Calculated properties

amorphous oxide of In and Zn in the atomic ratio 5:1, O atom (bonded to 3 In; 2.35 Å from the defect) at interstitial H (charge +1; as a hydroxyl; nearest metals Zn at 2.3 Å, In at 2.4 Å, In at 2.4 Å, In at 2.6 Å and In at 3.7 Å)
functional: LAK on r²SCAN geometries
remark: such values missed their lab check; a learned potential made the glass
¹⁷O quadrupolar coupling constant C_Q: 4.12 MHz

the first transition state in the aqueous cleavage of the Si-O bond of Si(OH)2F-OH by two HF, 3 further explicit waters, etchant at 1 mol/L, its parts already together, associative path; at this point: Si-F forms and 4 H transfers
functional: ωB97M-V/SMD//B3LYP-D4
Wiberg bond order (WBO) of the silicon–oxygen bond to the leaving group: 0.71
IAO charge on the central Si atom: 1.97 e
leaving O atom charge (IAO): -0.90 e
Si-F WBO (bond being formed): 0.21

the gas-phase ligand exchange SiF2(CH3)2 + Al(CH3)3 → SiF(CH3)3 + Al(CH3)2F
functional: ωB97X-D3(BJ)
Si-C bond length in the first product (bond formed by the reaction): 1.86 Å
Si-C Mayer BO (bond formed, product 1): 1.13
Hirshfeld charge of Si in the first product: 0.45 e
length of the new aluminum–fluorine bond in the second reaction product: 1.67 Å
Mayer bond order (MBO) of the newly formed Al–F bond in the second product: 1.06
net charge on Al in the second product from Hirshfeld population analysis: 0.65 e

LaF3(0001) facet, ligand transfer F* + Zn(acac)2 → acac* + ZnF(acac), which hands acac to a top La atom (originally bonded to 9 F), 1.33 nm² cell
functional: HSE06-D3(BJ)//r²SCAN+rVV10
remark: r2SCAN+rVV10 missed its lab check on barriers; a higher saddle may lie on the way; a lower path may exist
intrinsic activation energy (relative to the adsorbed reactant): 1.03 eV
apparent activation barrier relative to the separated reactants: -1.01 eV
activation energy of the reverse reaction, measured from the adsorbed products: 0.23 eV
overall barrier including desorption (largest rise from any state to a later one): 2.72 eV

hexagonal La2O3, Mn at the La position, charge +2, spin 1, about C3v symmetry, nucleus: Mn with 4 O at 1.68 to 1.73 Å, part of the defect and with the most spin
functional: DFT-HSE06
remark: transition-metal guests' couplings missed their lab check; the orbital term is left out, and may be large
isotropic part of the manganese-55 hyperfine interaction: -96.9 MHz
axial hyperfine constant b(⁵⁵Mn) (A∥ = A_iso + 2b): 46.6 MHz

InGaZnO4 (amorphous, low density, 4.75 g/cm³), hydroxyl's O at interstitial H (charge +1)
functional: r²SCAN with a full core hole
remark: such values missed their lab check; a learned potential made the glass; some sites aren't minima in HSE06; some sites include a lasting rearrangement of the glass
centre of gravity of the oxygen K-edge absorption spectrum in the range 528–548 eV (broadened by 1 eV, calibrated to the experimental ZnO peak), mean for the 3 sites with 2 In and 1 Ga nearest neighbours: 539.55 eV
normalized first moment of the O K-edge absorption spectrum over 528–548 eV (1 eV broadening, calibrated to the measured ZnO peak, 3-site average for O bound to 3 In): 539.13 eV
centre of gravity of the oxygen K-edge absorption spectrum in the range 528–548 eV (broadened by 1 eV, calibrated to the experimental ZnO peak), mean for the 3 sites with 1 In and 1 Ga nearest neighbours: 539.35 eV
normalized first moment of the O K-edge absorption spectrum over 528–548 eV (1 eV broadening, calibrated to the measured ZnO peak, 4-site average for O bound to 1 In, 1 Ga and 1 Zn): 539.18 eV
centre of gravity of the oxygen K-edge absorption spectrum in the range 528–548 eV (broadened by 1 eV, calibrated to the experimental ZnO peak), mean for the 7 sites with 1 In and 2 Zn nearest neighbours: 539.27 eV

interstitial H near the interface of Al2O3 on In-terminated InP(001), 1.7 Å into the InP from interface 2, the lower cation-terminated (001) face of InP against Al2O3, bonded to 1 P at charge +1, bonded to 1 P at charge -1
functional: DFT-HSE06
remark: one site in one model
net magnetic moment (spin only) in charge state 0: 1 μB
minimum bond length at the H atom (H–P bond), charge state 0: 1.416 Å
Q(H) from IAO analysis, charge state 0: -0.01 e
maximum Hirshfeld spin moment on a single atom (In), charge state 0: 0.32 μB

clean InN(0001)-(2×2) surface with In adatoms, neutral S atom on N's site, 1.30 nm² cell
functional: rev-vdW-DF2//r²SCAN+rVV10
remark: r2SCAN+rVV10 missed its lab check; the polar slab has an unscreened field
segregation energy, 6th atomic layer → 2nd atomic layer (negative = favourable): -1.06 eV
segregation energy from layer 6 to layer 4, negative if favorable: -0.25 eV

α-MoTe2, Ir at the Mo position
functional: DD-RSH-CAM
remark: this charge state isn't settled
r_min(Ir–Te), charge state q = +2: 2.62 Å
distance of the Ir atom from the lattice site, charge +2: 0.26 Å

dissociation of aqueous [Y(C2H4NO2)(H2O)6]²⁺ into [Y(C2H4NO2)(OH)(H2O)5]⁺ and H⁺, ligand, in any protonation state: glycinate
functional: r²SCAN-D4/SMD//B3LYP-D4 with 12 explicit outer waters
remark: the same calculation in ωB97M-V/SMD missed its lab check; the method's mean absolute error on like measurements is 2.6 log units
pK_a at 25 °C: 5.3

h-BN, defect pair of Mg at the B position and O at the N position, at the measured lattice, charge +1, spin 1/2, about Cs symmetry, nucleus: O with 2 B at 1.41 Å and 1 Mg at 1.95 Å, part of the defect, 2.78 Å from the atom with the most spin
functional: r²SCAN on HSE06 geometries
nuclear quadrupole coupling constant of ¹⁷O: -5.33 MHz
spin density integrated over the atom's Voronoi cell: 0.000 electrons

β-ZrF4(100) with one added ZrF4 unit, reaction Zr(tfac)3* + F* → ZrF(tfac)3(g) (tfac = trifluoroacetylacetonate) at the added Zr atom (originally bonded to 6 F), 1.54 nm² cell
functional: r²SCAN+rVV10
remark: not checked against measurements; crowded by its periodic images
desorption energy of the volatile etch product: 3.00 eV

gaseous HfEt(NMe2), name: (dimethylamido)(ethyl)hafnium
functional: G0W0@ωB97X-D3(BJ)//ωB97X-D3(BJ)
remark: not checked against measurements; the spin-orbit correction may lower a closed shell slightly too much
binding energy of occupied level 13, counted from the highest, with levels of like energy grouped: 19.6 eV
binding energy of occupied level 14, counted from the highest, with levels of like energy grouped: 20.1 eV
binding energy of occupied level 15, counted from the highest, with levels of like energy grouped: 23.0 eV
binding energy of occupied level 16, counted from the highest, with levels of like energy grouped: 23.5 eV
binding energy of occupied level 17, counted from the highest, with levels of like energy grouped: 27.3 eV

Ru [P6_3/mmc], (0001) cleavage through a layer of substitutional Cu on Ru sites, 7.9 Cu per nm² or 1 per 2 primitive cells of the plane, neutral cell, cut between atomic planes 2.13 Å apart
functional: RPBE on rescaled r²SCAN geometries
remark: the same calculation in r2SCAN missed its lab check; may be of another magnetic state
change in relaxed work of separation per Cu atom (bulk-to-surface segregation energy, negative if embrittling): -0.78 eV
relative change in relaxed W_sep vs. the pure crystal: -19.9 %

Au diffusion along the coincidence interface between Ir (111) and the O-terminated (0001) face of α-quartz SiO2, matched at 13:4 surface cells, rotated by 13.9°, SiO2 strained by -0.4% and -0.4%
functional: DFT-PBEsol
remark: the same calculation in r2SCAN missed its lab check; an idealized interface; may depend on the cell's width
diffusion activation energy along [-101], including any defect formation: 2.65 eV
diffusion activation energy along [1-21], including any defect formation: 2.65 eV
activation energy difference relative to bulk diffusion, along the easiest direction: -1.69 eV
activation energy in the easiest direction minus the bulk value, plus the segregation energy: -3.18 eV

amorphous oxide of In and Ga in the atomic ratio 1:5, O atom (bonded to 3 Ga; 2.86 Å from the defect) at interstitial H (charge -1; as H on metal; nearest metals Ga at 1.5 Å, Ga at 2.7 Å, Ga at 2.8 Å, Ga at 2.9 Å and Ga at 3.1 Å)
functional: DFT-r2SCAN
remark: such values missed their lab check; a learned potential made the glass; usually not the lowest form at this charge
¹⁷O quadrupolar coupling constant C_Q: 5.48 MHz
quadrupole asymmetry parameter η: 0.43

F diffusion away from the bulk at the Al-terminated NiAl(100) surface, the most weakly bound atom of an adsorbed layer of 4.5 F atoms/nm² (3 per cell), with the others left on the surface, from its most stable site up to 2.15 Å deep to that on the surface
functional: r²SCAN+rVV10 on rescaled rev-vdW-DF2 geometries
remark: not checked against measurements; metastable, as a structure with another adatom moved lies lower; a lower minimum on the inner side makes the barrier from there higher; the saddle leads to a state with another adatom moved
Ea (overall, without ZPE): 0.77 eV

orthorhombic Hf0.5Zr0.5O2 thin film between (111)-oriented TiN electrodes, with 5.6 additional oxygen atoms per square nanometer, O atom (bonded to 2 Hf at 2.03 to 2.16 Å and 1 Zr at 2.05 Å; 2.9 Å from the defect's centre; 4.2 Å into the orthorhombic Hf0.5Zr0.5O2 from the electrode's outer plane that the polarization points away from) at Al on Zr's site (3.1 Å into the orthorhombic Hf0.5Zr0.5O2 from the electrode's outer plane that the polarization points away from) in a stack
functional: LAK ΔSCF on r²SCAN geometries
remark: atoms' shifts narrowly missed their lab check; one small model of the interface; the oxide has a head-to-head domain wall; the shift's zero is unsure by a few tenths of an eV
ΔBE O 1s vs. the mean reference line at 3 to 5.5 Å from the metal in pristine o-Hf0.5Zr0.5O2: -0.55 eV

trigonal YOF, Ni interstitial defect
functional: DD-RSH-CAM
remark: a lower state may be missing; less sure for a partly filled d or f shell; the host's gap may be too wide; this method missed its lab check
transition level ε(2+/+) measured from the VBM: 4.77 eV
transition level ε(2+/+) measured down from the CBM: 3.75 eV
transition level ε(+/-) measured from the VBM: 7.15 eV
transition level ε(+/-) measured down from the CBM: 1.38 eV

Hf0.5Zr0.5O2:Al,P (6.25 and 6.25 cat%, respectively) in the monoclinic P21/c phase, stress-free, one quasi-random Hf14Zr14Al2P2O64 cell
functional: DFT (LDA)
remark: not checked against measurements; a more distorted form of the stress-free monoclinic phase is lower
direction-averaged optical permittivity: 4.88

amorphous In-Ga-Zn-O (In:Ga:Zn = 2:3:1), hydroxyl's O at interstitial H (charge -1; with two electrons trapped on metals)
functional: r²SCAN ΔSCF
remark: a learned potential made the glass; some sites may ionize in a larger cell; some sites aren't minima in HSE06; some sites include a lasting rearrangement of the glass; most sites are probably less stable than at charge +1
1σ spread of the O 1s core-level binding-energy shift over 34 sites: 0.49 eV

the aqueous cleavage of the Si-N bond of SiF3-NHSi(CH3)3 (a cluster model of SiCN) by HF with H3O⁺, 3 further explicit waters, etchant at 1 mol/L, its parts already together, associative path
functional: ωB97M-V/SMD//B3LYP-D4
remark: this method missed its lab check
relative electronic energy of the pre-reactive complex (separated reactants set to zero): -32.2 kJ/mol
electronic energy of the adduct intermediate relative to the separated reactants: -107.6 kJ/mol
ΔE(TS2, Si–N cleavage) relative to separated reactants: -42.3 kJ/mol
product complex (PC) electronic energy relative to infinitely separated reactants: -156.2 kJ/mol

Al2SbAs [P-4m2], interstitial Si, an ordered alloy
functional: r²SCAN+rVV10 with HSE06 band edges
remark: a further charge may be stable; a lower state may be missing
maximum stable charge state: 2 e
lower end of the stable charge-state range: 0.00 e

the aqueous oxidation of the Ge-H bond of Ge(SiH3)2(OH)-H (a cluster model of SiGe) by H2O2, 3 further explicit waters, etchant at 1 mol/L, multistep oxidation
functional: ωB97M-V/SMD//B3LYP-D4
remark: this method missed its lab check; probably too high, as this functional overestimates saddles with a long O-O bond; ωB97M-V's barriers for Ge and SiGe are far above those from measured etch rates
Δ‡G at 25 °C (greatest increase from the reactants or any preceding local minimum): 151.7 kJ/mol
per-bond log10 TST rate (rate in s⁻¹) for 1 M etchant at T = 25 °C: -13.8
log10 of the dilute-limit bimolecular TST rate constant per bond in M⁻¹ s⁻¹ at 25 °C: -13.8

ordered In0.25Al0.75P [P-43m], Fe at the Al position, an ordered alloy, with the pure elements as reservoirs
functional: r²SCAN with HSE06 band edges
remark: not checked against measurements
E_form (EF at midgap): 2.08 eV
stable charge state q at midgap EF: 0.00 e

SiOCN glass (H atomic fraction 11%, model stoichiometry Si40O40N18C10H14), reaction Si-O + H2S → Si-SH + H-O of one molecule with one Si-O bond, at one 1.66 Å bond picked as typical, with the attacked Si bonded to 2 O, 1 N and 1 C, and the leaving O to 2 Si at an angle of 120° to the bond
functional: PBE0-D3(BJ) on r²SCAN+rVV10 geometries
remark: the glass is a bond-switching model; the attacked bond doesn't fully break
theoretical gamma-point energy gap of the simulation cell at the TS geometry: 5.81 eV
theoretical supercell band gap at Γ in the product state: 5.78 eV

aqueous conversion of [Cd(C4H4O6)(OH)(H2O)2]⁻ (distorted octahedral, singlet, ligand bound by 2 alcohol OH and 1 carboxyl O, protonated at coordinated alcohol O ×2) to [Cd(C4H4O6)(OH)(H2O)]⁻ (tetrahedral, singlet, ligand bound by 1 alcohol OH and 1 carboxyl O, protonated at alcohol O and coordinated alcohol O), balanced by liquid water; ligand, in any protonation state: L-tartrate
functional: PBE0-D3(BJ)/SMD//B3LYP-D4 with no outer waters
remark: not checked against measurements
standard Gibbs energy difference (products − reactants) at 25 °C: -2.1 kJ/mol

hexafluoroacetylacetone (enol) adsorbed on Si(111), with one Cl on each top Si atom, coverage 0.87 per nm², intact
functional: rev-vdW-DF2//r²SCAN+rVV10
remark: not checked against measurements
energy of adsorption, negative when adsorption is favorable: -0.36 eV

hydroxylated m-HfO2(-111) with 2.3 terminal and 2.3 bridging OH groups per nm², band of the O-H stretch of hydrogen-bonded OH bonded to two Hf (the 2nd highest in wavenumber of 3 such; one mode per cell) at the reacting site after the step O-H* + TaCl5 → O-TaCl4* + HCl, 1.3 nm² cell
functional: rev-vdW-DF2
remark: not checked against measurements; the product may have lower forms
out-of-plane IR intensity per cell: 13 km/mol

bare amorphous Al2O3, surface Al atom (bonded to 3 O, and to N of the adsorbate; 0.2 Å below the adsorbate-free surface's top heavy atom) beside intact adsorbed HNMe2, coverage 0.90 per nm²
functional: r²SCAN ΔSCF on r²SCAN+rVV10 geometries
remark: one small patch, and a learned potential made the glass
binding energy offset of the aluminum 2p3/2 photoemission peak from the substrate's own peak: -0.87 eV
ΔBE_initial(Al 2p3/2) vs. substrate peak: -1.13 eV
final-state contribution to the Al 2p3/2 core-level shift relative to the substrate peak: 0.26 eV

solid C10H14GeN2 (SMILES CC(C)(C)[N]1[Ge][NH]c2ccccc21), molecular crystal, space group P-1, 16 formula units per primitive cell
functional: r²SCAN+rVV10//rev-vdW-DF2
remark: the same calculation in rev-vdW-DF2 missed its lab check on differences between like compounds
electronic sublimation energy (no vibrational corrections): 105.2 kJ/mol
approximate solid-to-gas enthalpy change at 298 K (static energy change − 2RT): 100.2 kJ/mol

the aqueous conversion of [Pt(C2H6NO)(H2O)2]⁺ (square planar, singlet, ligand bound by 1 alcohol O and 1 amine N) to [Pt(C2H7NO)(OH)(H2O)2]⁺ (square planar, singlet, ligand bound by 1 amine N, protonated at alcohol O), balanced by liquid water; ligand, in any protonation state: ethanolamine
functional: r²SCAN-D4/SMD//B3LYP-D4 with no outer waters
remark: not checked against measurements
standard Gibbs energy difference (products − reactants) at 25 °C: 10.2 kJ/mol